Q: What does PBEsol+DMFT give for Hf2Fe2RhPdAl2 (#115)?
A: The largest lasting magnetic moment of any d shell in the paramagnetic regime is 0.460 μ_B, the largest unscreened (instantaneous) d-shell local moment is 1.717 μ_B and the mass enhancement m*/m is 1.560.

Task: estimate the PBEsol+DMFT result for V2Mn4GeSi (I4mm).
Answer: largest lasting magnetic moment of any d shell in the paramagnetic regime 0.481 μ_B, largest unscreened (instantaneous) d-shell local moment 1.965 μ_B and mass enhancement m*/m 1.492

Task: estimate the PBEsol+DMFT result for CaCrS2 (#129).
Answer: largest lasting magnetic moment of any d shell in the paramagnetic regime 3.575 μ_B and largest unscreened (instantaneous) d-shell local moment 3.749 μ_B

Q: What does PBEsol+DMFT give for VMn2Ge (#123) (+2.4% isotropic strain within the (100) plane)?
A: The largest lasting magnetic moment of any d shell in the paramagnetic regime is 0.611 μ_B, the largest unscreened (instantaneous) d-shell local moment is 2.014 μ_B and the mass enhancement m*/m is 1.718.

Q: What does PBEsol+DMFT give for TaMoCo5Ni (#123)?
A: The largest lasting magnetic moment of any d shell in the paramagnetic regime is 0.230 μ_B, the largest unscreened (instantaneous) d-shell local moment is 1.761 μ_B and the mass enhancement m*/m is 1.497.

Task: estimate the PBEsol+DMFT result for CuFe2Si (#225).
Answer: largest lasting magnetic moment of any d shell in the paramagnetic regime 0.814 μ_B, largest unscreened (instantaneous) d-shell local moment 1.865 μ_B and mass enhancement m*/m 1.947

Task: estimate the PBEsol+DMFT result for Co3AsO8 (R-3m).
Answer: largest lasting magnetic moment of any d shell in the paramagnetic regime 0.674 μ_B, largest unscreened (instantaneous) d-shell local moment 1.442 μ_B and mass enhancement m*/m 2.250

Task: estimate the PBEsol+DMFT result for Ni5Cu3 (R-3m).
Answer: largest lasting magnetic moment of any d shell in the paramagnetic regime 0.321 μ_B, largest unscreened (instantaneous) d-shell local moment 1.017 μ_B and mass enhancement m*/m 2.133

Task: estimate the PBEsol+DMFT result for MnPt3 (#123).
Answer: largest lasting magnetic moment of any d shell in the paramagnetic regime 3.595 μ_B and largest unscreened (instantaneous) d-shell local moment 3.754 μ_B

Task: estimate the PBEsol+DMFT result for Hf4Zr2FeAs2 (Amm2) (-1% uniaxial strain along [010]).
Answer: largest lasting magnetic moment of any d shell in the paramagnetic regime 0.312 μ_B, largest unscreened (instantaneous) d-shell local moment 1.766 μ_B and mass enhancement m*/m 1.094

Q: What does PBEsol+DMFT give for TiMnCoGa (F-43m) (-2.4% biaxial strain in the (001) plane)?
A: The largest lasting magnetic moment of any d shell in the paramagnetic regime is 1.149 μ_B, the largest unscreened (instantaneous) d-shell local moment is 2.114 μ_B and the mass enhancement m*/m is 1.918.

Q: What does PBEsol+DMFT give for TiCo7 (#225) (-2.25% equibiaxial strain in (001), other strain components zero)?
A: The largest lasting magnetic moment of any d shell in the paramagnetic regime is 0.433 μ_B, the largest unscreened (instantaneous) d-shell local moment is 1.616 μ_B and the mass enhancement m*/m is 1.678.

Q: What does PBEsol+DMFT give for MnPd7 (#65)?
A: The largest lasting magnetic moment of any d shell in the paramagnetic regime is 4.123 μ_B and the largest unscreened (instantaneous) d-shell local moment is 4.199 μ_B.

Q: What does PBEsol+DMFT give for SrCu2O3 (#59) (-1% uniaxial strain parallel to [001])?
A: The largest lasting magnetic moment of any d shell in the paramagnetic regime is 0.792 μ_B and the largest unscreened (instantaneous) d-shell local moment is 0.919 μ_B.

Q: What does PBEsol+DMFT give for Sr2ScRuO6 (#225) (remark: not the ground state)?
A: The largest lasting magnetic moment of any d shell in the paramagnetic regime is 2.328 μ_B and the largest unscreened (instantaneous) d-shell local moment is 2.649 μ_B.

Q: What does PBEsol+DMFT give for Cr13CoIr2 (P4/mmm)?
A: The largest lasting magnetic moment of any d shell in the paramagnetic regime is 1.112 μ_B and the largest unscreened (instantaneous) d-shell local moment is 2.044 μ_B.